DFT results

Within HSE03, a neutral Si interstitial in La2CoSi (R3m) (28-atom cell) is found to have a D(E) averaged from about 0.4 eV below to about 0.4 eV above E_F of 0.852 states/eV per atom. KCuSe (#194) was studied in hybrid DFT (HSE06), where its theoretical bandgap energy equals 1.30 eV.